DFT results

## IrPtSi2 in Pmc21
DFT (PBE) results
calculated energy gap: 0.00 eV

## RuNi₃Ge₃Si in Pm, biaxially strained by +2.4% in the (001) plane, cell otherwise fixed
DFT (PBEsol) results
average nearest-neighbor distance ⟨dNN⟩: 2.374 Å
shortest Ni–X distance (X in the first shell): 2.303 Å
distance from nickel to the furthest atom in its first coordination sphere: 2.945 Å

## Na₂PdC₂ in P3̄m1
rSCAN results
V/N: 17.9 Å^3/atom

## Na₄AsBr in I4/mmm, biaxially strained by -3% in the (001) plane, cell otherwise fixed
PET-OMAD-S (machine-learned potential) results
softest optical mode frequency at q = 0 (negative if unstable): 22.47 cm-1

## indium antimonide (InSb)
PET-MAD-S 1.6 (machine-learned potential) results
enthalpy of formation: -0.24 eV per atom
measured: formation enthalpy = -30.5 kJ/mol, or -0.158 eV/atom (298.15 K)

## AgCu3Ni2Sn2 in Pmm2, +1.5% uniaxial strain along [100], other dimensions held
DFT (PBEsol) results
N(E) within ~0.2 eV of EF: 0.460 states/eV per atom
strain energy Es: 1.727 meV/atom
uniaxial tensile stress (negative in compression): 2.784 GPa

## hcp iron, under uniaxial strain of +3% in the [112̄0] direction, other dimensions fixed
PET-OMAD-S (machine-learned potential) results
softest optical mode frequency at q = 0 (negative if unstable): 240.8 cm-1

## GaInO₃ in R3
DFT (PBEsol) results
bulk elastic modulus: 152 GPa

## SnSiO4 in P2, at 3 GPa
DFT (PBEsol) results
V/N: 12.9 Å^3/atom

## Pb₂HgSeTe₂ in I4mm
DFT (r2SCAN) results
ρ: 8.345 g/cm^3
average nearest-neighbor distance ⟨dNN⟩: 3.041 Å
length of lattice vector a: 4.389 Å
c-axis length: 19.61 Å
average nearest-neighbor distance at the 6-coordinate Hg site: 3.170 Å

## Sb2Se3, sheet
DFT-LDA results
conduction-band effective mass: 0.13 m_e

## Ga₄TeSeS₂ in P3m1
PBE+D3(BJ) results
enthalpy of formation: -0.54 eV per atom

## GaAlSb2 in Pmn21
DFT (PBE) results
calculated minimum direct energy gap: 0.457 eV

## PtReTe4 in P2/m
optB88-vdW results
V/N: 27.1 Å^3/atom

## NbV3O8 in P2/m
DFT (PBE) results
ρ: 4.851 g/cm^3
average nearest-neighbor distance ⟨dNN⟩: 1.924 Å
length of lattice vector a: 4.658 Å
b-axis length: 2.951 Å
c-axis length: 9.307 Å
interaxial angle β in the conventional cell: 90.89 deg

## Mn₂PBr in P6̄m2, at the lattice parameters of Cu₂PBr
rev-vdW-DF2 results
calculated energy gap: 0.00 eV